First-principles data

compound	symmetry	system	theory	remark	result
SrAu2SiSe4	I222, #23	(100) slab, 9.8 Å thin film	PBEsol+D3	-	ionization potential (IP) 5.18 eV
HfTaC2	P4/nmm, #129	(110) slab, 4.5 Å thin film	SG4	-	near-Fermi-level density of states (DOS, window half-width ≈ 0.2 eV) 0.322 states/eV per atom
LaSc2Zn	P4/mmm, #123	neutral Vac_La center, 32-atom supercell, referenced to the pure elements	vdW-DF2	doubtful: it includes the strain energy of another functional's geometry	defect formation energy 0.86 eV
PdPtCu5	Cm, #8	-	DFT (PBEsol)	-	unit cell dimension a 4.576 angstrom; lattice parameter b 2.642 angstrom; unit cell dimension c 14.61 angstrom; density ρ 11.71 g/cc; average nearest-neighbor distance 2.532 angstrom; mean bond length at the Pd site for 12-fold coordination 2.633 angstrom
TiMo2SiC4	P3m1, #156	(11-20) slab, 6.6 Å thin film	DFT (r2SCAN)	-	average nearest-neighbor distance 1.906 angstrom; distance between the top and bottom atomic planes of the slab 5.404 angstrom; shortest interatomic distance 1.789 angstrom
MgNb2Rh3	P4/mmm	(110) surface, 8.2 Å film	hybrid DFT (HSE06)	-	calculated bandgap energy 0.00 eV
ordered In0.5Ga0.5S0.375Se0.625	P3m1, #156	neutral Vac_S center (site 3 of 3), 48-atom supercell, referenced to the pure elements	r2SCAN+D3(BJ)	doubtful: it includes the strain energy of another functional's geometry	defect formation energy 3.14 eV
zirconium tritelluride	-	neutral Zr_Te center (next to 4 Zr) in a sheet, Te-rich limit, 32-atom supercell	DFT-LDA	doubtful: it includes the strain energy of another functional's geometry	defect formation energy 4.54 eV
Y5InSe4	I4/m, #87	(001) slab, 8.7 Å thin film	DFT (PBEsol)	-	γ_surf 0.66 J m⁻²
Zr6Zn5In	Immm, #71	(001) slab, 19.6 Å thin film	DFT (PBEsol)	-	γ_surf 1.80 J m⁻²
Sc2SnN	R-3m, #166	(11-20) slab, 6.5 Å thin film	r2SCAN+D3(BJ)	-	calculated bandgap energy 0.00 eV
YPd6Sb	P4/mmm, #123	-	DFT (PBEsol)	-	near-Fermi-level density of states (DOS, window half-width ≈ 0.4 eV) 0.431 states/eV per atom